First-principles data

| formula | symmetry | system | method | remark | result |
|---|---|---|---|---|---|
| CW | P-6m2, #187 | mode I cleavage on (0001), WC-type structure, with a stepped cut in a cell of 5.82 × 5.82 Å at 60° | r2SCAN | not checked against measurements | relaxed W_sep (two-surface total, lowest-energy r2SCAN geometry found) 7.64 J/m² |
| SZn | F-43m, #216 | mode I cleavage on (111), cleaved between atomic layers 2.34 Å apart, one surface Zn-terminated and the other S-terminated | PBEsol on rescaled r2SCAN geometries | not checked against measurements; may be of another magnetic state; may depend on the slab's thickness | work of cleavage into two relaxed (1×1) surfaces 2.96 J/m²; unrelaxed cleavage energy (total for both faces) 3.05 J/m² |
| Rh | Fm-3m | cleavage through a sheet of Ge on Rh sites in the (111) plane, 4.0 Ge per nm² or 1 per 4 primitive cells of the plane, neutral cell, cut between atomic planes 2.19 Å apart | r2SCAN+rVV10 on r2SCAN geometries | not checked against measurements | relaxed W_sep (total for the two surfaces) 4.77 J/m² |
| Cu | Fm-3m | cleavage through a sheet of interstitial H in the (111) plane, 36.17 H per nm² or 2 per primitive cell of the plane, neutral cell, cut between atomic planes 2.06 Å apart | r2SCAN | not checked against measurements; the guests by themselves already part the crystal | relaxed W_sep (total for the two surfaces) 0.085 J/m² |
| NTi | Fm-3m, #225 | mode I cleavage on (311), cleaved between atomic layers 0.64 Å apart, one surface N-terminated and the other Ti-terminated | r2SCAN+rVV10 on r2SCAN geometries | not checked against measurements; r2SCAN probably overstates the clean faces' magnetism | work of cleavage into two relaxed (1×1) surfaces 5.95 J/m²; unrelaxed cleavage energy (total for both faces) 7.48 J/m²; maximum traction under rigid separation (estimated at the r2SCAN peak-traction opening) 46.5 GPa |
| ClNa | Fm-3m, #225 | mode I cleavage on (111), stepped fracture surface, in-plane cell vectors of 7.92 and 7.92 Å at 60° to each other | r2SCAN+rVV10 on r2SCAN geometries | not checked against measurements; may depend on the slab's thickness; may be of another magnetic state | relaxed W_sep (two-surface total, lowest-energy r2SCAN geometry found) 1.018 J/m² |
| AlFe | Pm-3m, #221 | mode I cleavage on (100), cleaved between atomic layers 1.42 Å apart, one surface Fe-terminated and the other Al-terminated | RPBE on rescaled r2SCAN geometries | not checked against measurements | work of cleavage into two relaxed (1×1) surfaces 5.09 J/m²; unrelaxed cleavage energy (total for both faces) 5.35 J/m²; maximum traction under rigid separation (estimated at the r2SCAN peak-traction opening) 31.6 GPa |
| GaN | P63mc, #186 | mode I cleavage on (11-20), wurtzite, cleaved across the 1.59 Å interlayer spacing, mixed Ga/N termination on both faces | HSE06 on r2SCAN geometries | not checked against measurements | work of cleavage into two relaxed (1×1) surfaces 3.73 J/m² |
| N4Si3 | P63/m, #176 | mode I cleavage on (11-20), beta-Si3N4 lattice, parted within an atomic layer whose atoms are distributed over the two halves, each ending in N | r2SCAN | not checked against measurements | work of cleavage into two relaxed (1×1) surfaces 4.35 J/m² |
| Al | Fm-3m, #225 | cleavage along a (111) plane doped with Rh at Al sites, Rh coverage 3.63 atoms nm⁻² or 1 per 4 primitive 1×1 cells, no net cell charge, cleavage through a 2.30 Å interlayer gap | PBEsol on rescaled r2SCAN geometries | not checked against measurements | relaxed W_sep (total for the two surfaces) 2.06 J/m² |
| Ir | Fm-3m, #225 | mode I cleavage on (100), bulk interplanar distance at the cut d = 1.92 Å | r2SCAN | not checked against measurements | work of cleavage into two relaxed (1×1) surfaces 6.35 J/m²; unrelaxed cleavage energy (total for both faces) 6.64 J/m²; critical cleavage stress σc for rigid separation 48.5 GPa; critical opening δc at peak cohesive stress 0.52 angstrom; unrelaxed cleavage energy per broken bond 0.77 eV |
| O3SrTi | Pm-3m, #221 | mode I cleavage on (100), cubic perovskite structure, cut between atomic planes 1.95 Å apart, with Sr and O outermost on one side and Ti and O on the other | r2SCAN | not checked against measurements; in r2SCAN the structure is unstable, or nearly so, even before it's strained; may depend on the slab's thickness | work of cleavage into two relaxed (1×1) surfaces 2.45 J/m²; unrelaxed cleavage energy (total for both faces) 2.85 J/m²; unrelaxed cleavage energy per broken bond 0.54 eV |